Simulation summary

When Ni₂MgCa₂O₆ (Amm2) is calculated with PBEsol (remark: doubtful: the cell and its end members may not have kept one structure), the Ca₃Ni₂O₆–Mg₃Ni₂O₆ mixing energy (I4/mmm endmembers as reference) is 1.307 meV/atom.
When Ni₄Mg₃Ca₃O₁₂ (Cmmm) is calculated with r2SCAN (remark: doubtful: the cell and its end members may not have kept one structure), the Ca₃Ni₂O₆–Mg₃Ni₂O₆ mixing energy (I4/mmm endmembers as reference) is 21.17 meV/atom.